{"formula": "NaVSe2", "sg": "R-3m, #166", "xc": "RPBE", "DOS within ~0.2 eV of EF [states/eV per atom]": 1.084, "⟨vF⟩ [10⁵ m/s]": 0.904, "spin polarization near EF [%]": 100, "maximum spin magnetic moment on a single atom [μB]": 1.870}
{"formula": "orthorhombic tridymite (silica)", "sg": "C2221, #20", "case": "uniaxially strained by +4.5% along [010], zero transverse strain", "xc": "GGA-PBEsol", "elastic strain energy [meV/atom]": 6.376, "σ_uniaxial (tensile > 0) [GPa]": 3.460}